Computed values

B2 SmTl(110) surface, t$_{film}$ = 5.5 Å by PBEsol+SOC => near-Fermi-level density of states (DOS, window half-width ≈ 0.2 eV) 5.287 states/eV per atom, largest local magnetic moment (spin contribution) 5.565 Bohr magnetons, maximum magnitude of the site-projected orbital moment 1.834 Bohr magnetons